Compound; Space group; System; Method; Remark; Magnetic moment per atom [μB/atom]; experimental value
Mg₂TaTi; P4/mmm; -; r2SCAN; -; 0.3; -
Fe₄ScTi; F4̄3m; -; PBEsol; doubtful; 0.9; -
FeMn₄Pd₃; P4/mmm; -; PBEsol; -; 2.0; -
F₆NiPd; R3̄; [0001], [112̄0] shear strain component = +2.25%; LDA+U; -; 0.2; unstrained F6NiPd (LiSbF6 type, R-3): saturation moment per atom 0.177 μB (4.2 K, magnetization vs 1/H)
Co2PtPd; P4/mmm; -; PBEsol; -; 1.1; -
Cl₄Fr₂I₂Mn; I4/mmm; -; optB88-vdW+U; -; 0.3; -
Heusler FeCo2Ge; Fm-3m; -; r2SCAN+rVV10; -; 1.5; saturation moment per atom 1.48 μB (Heusler)
CrO₆Sr₂Ta; I4/m; -; PBEsol+SOC; not the ground state; 0.3; -
S₈Ta₂VW; Pmm2; -; r2SCAN+D3(BJ); -; 0.2; -
I₄MnRb₂; I4/mmm; (001) plane strained biaxially by -2.25%, remaining dimensions unchanged; r2SCAN+rVV10; -; 0.0; -
B₂Fe₃Mn; Fmm2; -; PBEsol; -; 0.9; -
Ba₂IrO₆Zn; Fm3̄m; (001) plane strained biaxially by +2%, remaining dimensions unchanged; HSE06; not the ground state; 0.3; -
Cl₆MoNa; R3̄; +3% uniaxial deformation along [0001]; SCAN; -; 0.1; -
CoIrMnSn; Pmmm; -; PBEsol; -; 1.1; -
rutile VO2; P42/mnm; at 10 GPa; PBEsol; -; 0.3; -
CaCo₂O₆; P3̄1m; with the lattice vectors of CaIr₂O₆; PBEsol; -; 0.4; -
Co₂GaLa; R3̄m; -; r2SCAN+SOC; -; 0.8; -
B2 ZnMn; Pm-3m; -; PBEsol; -; 1.4; -
Ag₂CdTe₄V; I4̄2m; -1.5% uniaxial deformation along [001]; HSE06; -; 0.1; -
AlMnNiRu; F4̄3m; -; SCAN+rVV10; -; 1.0; -
VInF3; Pm-3m; -3% biaxial strain in the (111) plane; rMS-RPBEl; -; 0.0; -
IrNiRhTa; Pmmm; with the lattice vectors of HfIrRhNi; HSE06; -; 0.2; -
Sr2CoZnO2Se2; P3m1; -1% uniaxial strain along [11-20]; v2-sregTM; not the ground state; 0.4; -
Cl₃Pu; P6₃/m; +3% equibiaxial strain in (0001); BLYP+U; -; 1.2; -
Co2Pd3Pt3; Fmmm; -; optB86b-vdW; -; 0.8; -
GdIr₃Pt₂; P6/mmm; -; r2SCAN; -; 1.1; -
Co₂GaGe; Fm3̄m; +4.5% equibiaxial strain in (001); PBEsol; -; 0.3; -
CoW₃; Pm3̄n; -; LDA; -; 0.0; -
Co₂Ga₃Ir; P4/mmm; -; LDA; -; 0.0; -
CuF₆Pt; R3̄; uniaxial [0001] strain of +2%, laterally clamped; PBEsol; -; 0.1; -
Cd₂TaTi; P4/mmm; -; PBEsol+SOC; -; 0.2; -
S₅SeSn₂V; P3m1; -; HSE06+D3(BJ); -; 0.1; -